Task: estimate the HSE03 result for substitutional calcium on the tantalum site in Ta4N5 (I4/m, no. 87) (dopant: Ca, 6.25%) (remark: doubtful: the cell isn't fully relaxed).
Answer: density of states within about 0.4 eV of the Fermi level 0.154 states/eV per atom

Q: What does SevenNet-0 (machine-learned potential) give for Y3RhPd2InSn2 (Amm2) (remark: doubtful: it relaxed to a cell whose proportions differ from the given one's by over 8%; without LO-TO splitting)?
A: The top optical phonon is 169 cm⁻¹.

Task: estimate the HSE12s result for a (001) slab of TbScGe (I4/mmm, no. 139) (thickness t = 7.7 Å).
Answer: calculated band gap 0.00 eV

Q: What does PET-OMat-S (machine-learned potential) give for SrCaAg (I4mm, no. 107)?
A: The elastic constant C44 is 12.76 GPa, the Poisson's ratio (Hill average) is 0.278, the longitudinal speed of sound in a polycrystal is 3.130 km/s, the transverse speed of sound in a polycrystal is 1.736 km/s and the elastic Debye temperature is 176.9 K.

Q: What does HSE06 give for substitutional zinc on the copper site in Cu2HgGeSSe3 (Cm, no. 8) (site fraction 1/8) (remark: doubtful: it includes the strain energy of another functional's geometry)?
A: The substitution energy is 0.15 eV.

Task: estimate the TPSS result for BaSrRu2O6 (P6_3/mmc, no. 194).
Answer: density of states within about 0.4 eV of the Fermi level 0.601 states/eV per atom

Q: What does PET-MAD-S 1.6 (machine-learned potential) give for Bi substituting for Se (site 1 of 2) in 3R-NbSe2 (R3m) (1 in 32) (remark: doubtful: it includes the strain energy of another functional's geometry)?
A: The substitution energy is 2.12 eV.

Q: What does PBEsol give for a neutral W vacancy in Ti4WIn3 (P4/mmm) (32-atom cell, from the pure elements)?
A: The defect formation energy is 1.97 eV.

Task: estimate the r2SCAN result for a (110) slab of BaSrMgAs2 (Cmc2_1, no. 36) (thickness t = 13.1 Å).
Answer: calculated smallest direct gap 1.180 eV

Q: What does HSE06 give for Rb2AcOsO6 (Fm-3m)?
A: The density of states within about 0.2 eV of the Fermi level is 0.427 states/eV per atom.

Q: What does r2SCAN give for Pt2NiCuAl6 (Cm)?
A: The lattice constant a is 12.36 Å, the lattice constant b is 4.155 Å, the lattice constant c is 7.226 Å, the density is 7.415 g/cm³, the mean distance to the nearest neighbour is 2.466 Å and the β of the conventional cell is 125.5 °.

Q: What does PBEsol+DMFT give for L10 FePt (P4/mmm, no. 123)?
A: The largest lasting moment of a d shell in the paramagnet is 2.543 μB and the largest instantaneous moment of a d shell is 2.790 μB.

Task: estimate the LDA result for RhAl2 (Fm-3m, no. 225).
Answer: density of states within about 0.4 eV of the Fermi level 0.455 states/eV per atom

Task: estimate the B3LYP result for a neutral carbon antisite on the nickel site in NiCN2 (Cmcm, no. 63) (simulation box of 32 atoms) (remark: doubtful: the run may have ended in a false, metastable or unconverged electronic or spin state).
Answer: calculated widest gap near the Fermi level 1.897 eV, calculated gap between filled and empty levels 1.897 eV and net spin moment of the cell 0.000 μB

Task: estimate the HSE06 result for a (100) slab of LaIr2B2C (I4/mmm, no. 139) (thickness t = 3.8 Å) (remark: doubtful).
Answer: density of states within about 0.2 eV of the Fermi level 0.435 states/eV per atom

Task: estimate the HSE06 result for a (11-20) slab of MgB (R-3m, no. 166) (thickness t = 4.7 Å) (remark: doubtful: it includes the strain energy of another functional's geometry).
Answer: surface energy 1.72 J/m²